Simulation summary

With HSE06, we obtain for ullmannite-type IrBiS a theoretical smallest valence-to-conduction band separation at the same k-point of 1.77 eV.
With HSE06, we obtain for HoBiAs2O8 (space group I-4m2, No. 119) (remark: 4f levels left out) a theoretical smallest valence-to-conduction band separation at the same k-point of 4.79 eV and a theoretical band gap in the presence of spin-orbit coupling of 4.33 eV.
With HSE06+D3, we obtain for Al2S3 (space group R-3m, No. 166) a theoretical smallest valence-to-conduction band separation at the same k-point of 2.70 eV, a calculated density of 2.85 g/cm3 and an E_compound − E_competing phases of 69 meV atom⁻¹. In the lab, Al2S3 (P61) shows a band gap of 4.1 eV. In the lab, Al2S3 (β, P63mc) shows a density of 2.47 g/cm³.
Calculations on V3O6(AsO4) (space group P-1) with r²SCAN+U yield a theoretical smallest valence-to-conduction band separation at the same k-point of 2.65 eV.
Calculations on CaYO2(O2) (space group Cm) with HSE06 yield a theoretical smallest valence-to-conduction band separation at the same k-point of 2.30 eV and a theoretical band gap in the presence of spin-orbit coupling of 2.13 eV.
Calculations on SnBiO2Br (space group I4mm, No. 107) with HSE06+D3 yield a theoretical smallest valence-to-conduction band separation at the same k-point of 2.34 eV, a theoretical band gap in the presence of spin-orbit coupling of 1.75 eV and a calculated density of 7.75 g/cm3.
With HSE06, we obtain for ZrSiTe4 (space group Cmc2_1, No. 36) a theoretical smallest valence-to-conduction band separation at the same k-point of 0.78 eV.
With HSE06, we obtain for calcite-type FeBO3 (space group R-3c, No. 167) a theoretical smallest valence-to-conduction band separation at the same k-point of 3.72 eV.
Calculations on NaLi2ErI6 (space group C2) with HSE06 (remark: 4f levels left out) yield a theoretical smallest valence-to-conduction band separation at the same k-point of 4.37 eV and a theoretical band gap in the presence of spin-orbit coupling of 3.90 eV.
Calculations on In2V2O7 (space group C2/m) with HSE06 yield a theoretical smallest valence-to-conduction band separation at the same k-point of 2.27 eV and a theoretical band gap in the presence of spin-orbit coupling of 2.08 eV.
With r2SCAN, we obtain for beta-WSnO4 a theoretical smallest valence-to-conduction band separation at the same k-point of 3.99 eV. In the lab, it shows a band gap of 2.6 eV (β, cubic).
Calculations on AgCs2SbCl6 double perovskite with HSE06 yield a theoretical smallest valence-to-conduction band separation at the same k-point of 3.26 eV.
With r²SCANh, we obtain for BaMo3O10 (space group P21/c) a theoretical smallest valence-to-conduction band separation at the same k-point of 3.64 eV, a theoretical band gap in the presence of spin-orbit coupling of 3.60 eV, a calculated density of 5.03 g/cm3 and an E_compound − E_competing phases of 5 meV atom⁻¹.
Calculations on BeP2 (space group C2/c, No. 15) with HSE06 yield a theoretical smallest valence-to-conduction band separation at the same k-point of 1.65 eV.
Calculations on YInS3 (space group Cmc21) with HSE06+D3 yield a theoretical smallest valence-to-conduction band separation at the same k-point of 2.83 eV, a calculated density of 4.02 g/cm3 and an E_compound − E_competing phases of 82 meV atom⁻¹.
With r2SCAN, we obtain for ZrPbO4 (space group Pnc2, No. 30) a theoretical smallest valence-to-conduction band separation at the same k-point of 2.10 eV.